When a sheet of AsSe2 is calculated with HSE06, the electron affinity χ is 3.92 eV.
When the (010) surface of Ga4AlAsSb4 in Cm (6.4 Å film) is calculated with LDA, the electron affinity χ is 4.72 eV.
We ran r²SCAN+D3(BJ) on the (010) surface of KNa2P in Pmmn (16.0 Å film) and found that its electron affinity χ is 1.85 eV.
We ran vdW-DF2 on the (11-20) surface of MgCuP in P63mc (3.9 Å film) and found that its electron affinity χ is 4.32 eV.
When a RuSr2H6(110) slab in Fm-3m (film thickness 5.3 Å) is calculated with HSE06, the electron affinity χ is 1.48 eV.
When a sheet of InSrBF6 in P1 (2-layer stack) is calculated with r²SCAN+rVV10 (remark: doubtful), the electron affinity χ is 4.48 eV.
We ran HLE17 on the (110) surface of Cu2SnS2Se in Cmc21 (5.8 Å film) and found that its electron affinity χ is 5.54 eV.
We ran r²SCAN+rVV10 on a Pb2SrF6(100) slab in Immm (film thickness 8.3 Å) and found that its electron affinity χ is 1.34 eV.
When a (110) film of MnTlCs2Cl6 (approximately 8 Å thick, indexed in the ordered unit cell, with F on the outermost Cl sites) is calculated with LDA, the electron affinity χ is 4.41 eV.
When a sheet of ordered InSe0.75S0.25 is calculated with r²SCAN+D3(BJ) (remark: doubtful), the electron affinity χ is 4.27 eV.
We ran HSE06 on a MoAl2O6(001) slab in P42/mnm (film thickness 17.1 Å) and found that its electron affinity χ is 3.59 eV.
When a Bi2ZnCaBa(100) slab in Cmc21 (film thickness 9.5 Å) is calculated with LDA, the electron affinity χ is 2.96 eV.
We ran PBEsol on a Sn2Pb3Se2Te3(11-20) slab in R3m (film thickness 6.6 Å) and found that its electron affinity χ is 4.10 eV.
When a Zn3Be2SSe4(100) slab in I-4m2 (film thickness 7.6 Å) is calculated with PBEsol, the electron affinity χ is 3.41 eV.
When a sheet of TeO3 in C2/m (3-layer stack) is calculated with LDA, the electron affinity χ is 6.91 eV.
When an ordered Sn0.2Ge0.8S0.6Te0.4(11-20) slab in R3m (film thickness 6.0 Å) is calculated with r2SCAN, the electron affinity χ is 4.14 eV.
We ran PBEsol on a SnCdPbS3(11-20) slab in P3m1 (film thickness 8.1 Å) and found that its electron affinity χ is 3.52 eV.
When the (100) surface of BPSe4 in I-4 (8.4 Å film) is calculated with TM, the electron affinity χ is 5.19 eV.
When the (010) surface of SiGe in Cm (7.9 Å film, hydrogen-capped) is calculated with LDA, the electron affinity χ is 3.61 eV.
We ran HSE06 on a (100) film of CuGa2AsTe2 (about 10 Å thick (on the ordered crystal's own axes), with P for the outermost As) and found that its electron affinity χ is 3.99 eV.
When a CuAuSeS3(001) slab in P21/m (film thickness 15.3 Å) is calculated with HSE06, the electron affinity χ is 4.35 eV.
We ran LAK on a Li2S(11-20) slab in P63/mmc (film thickness 3.9 Å) and found that its electron affinity χ is 1.69 eV.
We ran r2SCAN on a LuLaO3(11-20) slab in P63/mmc (film thickness 5.7 Å) and found that its electron affinity χ is 1.44 eV.
We ran HSE06 on the (10-11) surface of KRuO3 in R-3m (8.9 Å film) (remark: doubtful) and found that its electron affinity χ is 2.89 eV.
When a SnPbTe2(11-20) slab in R-3m (film thickness 9.0 Å) is calculated with LDA, the electron affinity χ is 4.18 eV.
When a neutral S vacancy (next to 1 In and 2 Sc) in a sheet of ScInS3 (20-atom cell) is calculated with r2SCAN (remark: doubtful), the electron affinity χ is 4.52 eV.
We ran r2SCAN on an ordered In0.5Ga0.5Sb(100) slab in Pmn21 (film thickness 11.1 Å) and found that its electron affinity χ is 3.93 eV.
We ran PBEsol on the (001) surface of In2O3 in C2/m (6.6 Å film) and found that its electron affinity χ is 5.81 eV. Measurements on In2O3 (Ia-3) find an electron affinity of 4.3 eV.
When a CdPb2Se3(10-10) slab in P-3m1 (film thickness 14.6 Å) is calculated with vdW-DF-C09, the electron affinity χ is 3.88 eV.
We ran MS0 on an ordered Cd0.25Zn0.75S(100) slab in Pmn21 (film thickness 9.6 Å) and found that its electron affinity χ is 3.50 eV.
When a ZrMgN2(101) slab in I41/amd (film thickness 16.0 Å) is calculated with PBEsol, the electron affinity χ is 3.26 eV.
We ran LDA on a sheet of Ga8Te3Se5 in Cm (1 layer) (remark: doubtful) and found that its electron affinity χ is 4.27 eV.